Simulation summary

crystal & symmetry & case & method & mean radial displacement of the defect's first coordination shell (positive outward) [angstrom] & displacement d_max of the most displaced host atom [angstrom] \\
\hline
Au6LaSi2 & P4/mmm, #123 & neutral Si vacancy, 36-atom cell & r2SCAN & -0.077 & 0.122 \\
V3Mo2Rh & P4/mmm & neutral V vacancy (next to 4 Mo, 4 Rh and 6 V), 24-atom cell & r2SCAN & -0.020 & 0.095 \\
Ba2RhIr3Sn4 & P-4m2 & neutral Rh-on-Sn antisite (site 1 of 3), 30-atom cell & r2SCAN & -0.045 & 0.057 \\
Zr2CoPt3Si4 & P-4m2 & neutral Si vacancy (site 2 of 3), 40-atom cell & PBEsol & -0.036 & 0.064 \\